Calculated properties

h-boron nitride, carbon incorporated on the boron sublattice paired with carbon incorporated on the nitrogen sublattice, at the measured lattice, charge -1, spin 1/2, about C2v symmetry, nucleus: B with 3 N at 1.44 to 1.46 Å, 2.49 Å from the atom with the most spin, mean of 2 alike
functional: HSE
remark: in a test radical the isotropic part was over 25% off the all-electron value
a_iso(¹¹B): 2.53 MHz
axial part b of the boron-11 hyperfine tensor (where A∥ = a + 2b): 1.77 MHz

MgO (Fm-3m), B on Mg's site next to Li on Mg's site, charge +1, spin 1/2, about Cs symmetry, nucleus: B with 3 O at 1.39 to 1.42 Å, 2 Mg at 2.41 Å and 1 Li at 2.44 Å, part of the defect, 2.79 Å from the atom with the most spin
functional: r2SCAN on HSE06 geometries
remark: HSE06, which gave the structure, may spread the hole too far; in a test radical the isotropic part was over 25% off the all-electron value
a_iso(¹¹B): -0.32 MHz
axial part b of the boron-11 hyperfine tensor (where A∥ = a + 2b): 0.62 MHz